{"formula": "ReVS₄", "case": "2D form", "xc": "r2SCAN", "ionization energy [eV]": 5.78}
{"formula": "WMoSe4", "case": "sheet, +0.5% biaxial strain in its plane", "xc": "PBEsol", "ionization energy [eV]": 5.27}
{"formula": "Sb4S3SeTe2", "case": "sheet", "xc": "PW91", "remark": "doubtful", "ionization energy [eV]": 5.21}
{"formula": "ZrSSe", "case": "2D form", "xc": "rSCAN", "remark": "doubtful", "ionization energy [eV]": 6.24}
{"formula": "H₂FeO₂", "case": "2D form", "xc": "r2SCAN", "ionization energy [eV]": 1.26}
{"formula": "InGaSSe", "case": "sheet, +1.5% biaxial strain in its plane", "xc": "HSE06@PBE", "ionization energy [eV]": 6.50}
{"formula": "ZrSe₂", "case": "2D form, +2.4% uniaxial strain along a shortest lattice vector", "xc": "PBEsol", "ionization energy [eV]": 5.54}
{"formula": "Ga₃Cu₃Se₂STe₃", "case": "2D form", "xc": "PBEsol", "remark": "doubtful", "ionization energy [eV]": 4.92}
{"formula": "GeS", "case": "sheet, +1% biaxial strain in its plane", "xc": "HSE06@PBE", "ionization energy [eV]": 4.99}
{"formula": "GaInS₂", "case": "2D form", "xc": "PBE+D3(BJ)", "remark": "doubtful", "ionization energy [eV]": 6.53}
{"formula": "GaIn₃Se₃S", "case": "2D form, +2.4% biaxial strain in its plane", "xc": "vdW-DF2", "remark": "doubtful", "ionization energy [eV]": 5.91}
{"formula": "In6Te3Se2S", "case": "sheet", "xc": "r2SCAN", "ionization energy [eV]": 5.44}
{"formula": "WTe2", "case": "sheet", "xc": "PBE", "ionization energy [eV]": 4.69}
{"formula": "SnGeBi₄Te₈", "case": "2D form", "xc": "rev-vdW-DF2", "ionization energy [eV]": 5.06}
{"formula": "PtS₂", "case": "2D form", "xc": "PBEsol", "ionization energy [eV]": 6.35}
{"formula": "In5GaTe2Se4", "case": "sheet, +3% biaxial strain in its plane", "xc": "revPBE", "remark": "doubtful", "ionization energy [eV]": 5.44}